Computed values

Compound & Symmetry & Method & Atomic volume [Å^3/atom] \\
\hline
HZO (HfZrO$_4$) & Pmmn & MACE-MPA-0 (machine-learned potential) & 11.5 \\